Simulation summary

## ordered Mg$_{0.5}$Zn$_{0.5}$Br$_{2}$ in P2/m, two-dimensional (2D) nanosheet, 1 layer
HSE06+D3(BJ) results
ionization potential: 7.99 eV

## Mg$_{4}$O$_{7}$Zn$_{3}$ in C2/m, (100) surface, 9.5 Å film
r2SCAN results
ionization potential: 4.43 eV

## C$_{2}$SiZr in P6$_{3}$mc, (10$\bar{1}$0) surface, 5.7 Å film
PBEsol results
ionization potential: 3.04 eV

## S$_{6}$Sn$_{2}$Zr, two-dimensional (2D) nanosheet
LDA results
ionization potential: 6.81 eV

## rutile hafnium oxide in P4$_{2}$/mnm, (001) surface, 8.0 Å film
PBE results
ionization potential: 5.21 eV

## orthorhombic sodium tetrafluoroborate, (001) surface, 6.9 Å film
HSE06@PBE results
ionization potential: 11.10 eV

## NbO$_{5}$V in Cm, (010) surface, 3.7 Å film
PBE results
ionization potential: 6.86 eV

## ordered InTe$_{0.5}$Se$_{0.5}$ in Pmn2$_{1}$, two-dimensional (2D) nanosheet, 1 layer
r2SCAN+D3(BJ) results
ionization potential: 5.89 eV